Crystal  Symmetry  Method  Calculated largest energy gap near the Fermi level [eV]  Calculated energy gap between occupied and unoccupied states [eV]
Sr4IrO6  #167  vdW-DF2  2.305  0.000